compound & space group & case & functional & result \\
\hline
CdHg$_2$Te$_3$ & F222, no. 22 & - & PBEsol & lattice parameter a 3.152 Å; b lattice parameter 8.189 Å; unit-cell parameter c 24.76 Å \\
Sn$_2$Si$_5$C & Pm, no. 6 & Al replacing C, 1 in 4 & r2SCAN & lattice parameter a 6.722 Å; b lattice parameter 3.888 Å; unit-cell parameter c 6.904 Å; mean dopant–neighbour distance over the 4 closest atoms 2.580 Å; volumetric strain based on volume per atom 3.501 % \\